Simulation summary

Formula	Symmetry	Case	Method	Result
Sr2CuSO2	Immm	-	PBEsol+DMFT	largest persistent d-electron local moment in the paramagnet 0.021 μB; maximum instantaneous local moment of a d shell 0.498 μB; ratio of the quasiparticle effective mass to the band mass 1.017
2H-NbS2	P63/mmc	Re substituting for Nb, 25% Re	PBEsol+DMFT	largest persistent d-electron local moment in the paramagnet 0.245 μB; maximum instantaneous local moment of a d shell 1.693 μB
L21 MnCo2Al	-	Sn-on-Mn substitution (SnMn), substituted fraction x = 1/8	PBEsol+DMFT	largest persistent d-electron local moment in the paramagnet 3.274 μB; maximum instantaneous local moment of a d shell 3.488 μB
Ti2Mn2Rh2GaAl	P-4m2	-	PBEsol+DMFT	largest persistent d-electron local moment in the paramagnet 1.481 μB; maximum instantaneous local moment of a d shell 2.323 μB
monoclinic Co2Ge3O8	C2/m	(100) face, thickness t = 9.5 Å	PBEsol+DMFT	largest persistent d-electron local moment in the paramagnet 2.912 μB; maximum instantaneous local moment of a d shell 2.929 μB
tetragonal TiWCr2N2	P4mm	(110) face, thickness t = 4.1 Å	PBEsol+DMFT	largest persistent d-electron local moment in the paramagnet 0.321 μB; maximum instantaneous local moment of a d shell 2.062 μB; ratio of the quasiparticle effective mass to the band mass 1.263
hexagonal CrMoPt6	P-6m2	-	PBEsol+DMFT	largest persistent d-electron local moment in the paramagnet 3.715 μB; maximum instantaneous local moment of a d shell 3.920 μB
orthorhombic FeSn2 (iron distannide)	Fmmm	As-on-Fe substitution (AsFe), substituted fraction x = 1/12	PBEsol+DMFT	largest persistent d-electron local moment in the paramagnet 1.614 μB; maximum instantaneous local moment of a d shell 2.231 μB
orthorhombic Ca3VN3	Cmcm	(001) face, thickness t = 5.0 Å	PBEsol+DMFT	largest persistent d-electron local moment in the paramagnet 0.057 μB; maximum instantaneous local moment of a d shell 1.596 μB
tetragonal CrTi2ZrN4	I4/mmm	-	PBEsol+DMFT	largest persistent d-electron local moment in the paramagnet 2.658 μB; maximum instantaneous local moment of a d shell 2.996 μB
tetragonal RbMnSe2	I-4m2	-	PBEsol+DMFT	largest persistent d-electron local moment in the paramagnet 3.744 μB; maximum instantaneous local moment of a d shell 3.917 μB
tetragonal CoGa4Al	I4/mcm	neutral Ga-on-Al antisite defect (GaAl), 24 atoms/cell	PBEsol+DMFT	largest persistent d-electron local moment in the paramagnet 0.079 μB; maximum instantaneous local moment of a d shell 1.357 μB